First-principles data

mBJ run on Pb2TiSnO6 (P4/mmm, #123) (remark: doubtful) finished: average electron effective mass = 0.97 m0
LAK run on HfGeSi2O8 (Immm, #71), on the lattice of HfSnSi2O8 finished: average electron effective mass = 0.34 m0